Computed values

Compound	Symmetry	System	Theory	Result	lab value
HfRh5	Cmmm	+1% biaxial strain in the (001) plane	DFT-PBEsol	density of states within about 0.2 eV of the Fermi energy 1.167 states/eV per atom; strain energy Es 3.445 meV per atom; ⟨σ∥⟩ (tension positive) 3.691 GPa	-
D019 GeMn3	-	+1.5% strain along [0001], no Poisson relaxation	LAK	density of states within about 0.2 eV of the Fermi energy 0.682 states/eV per atom; spin polarization near the Fermi level -42.60 %; maximum atom-resolved spin moment 3.668 μB	unstrained GeMn3 (D0_19, P63/mmc): ordered moment 2.4 μB (for Mn, 77 K, composition Mn3.4Ge)